DFT results

hexagonal Ta2NiAl3(10-10) surface [P63/mmc], 8.8 Å film by PET-OMat-S (machine-learned potential) -> surface formation energy 2.05 J m⁻²
monoclinic SrCaAg(110) surface [C2/m], 16.1 Å film by HSE (remark: doubtful: it includes the strain energy of another functional's geometry) -> surface formation energy 0.56 J m⁻²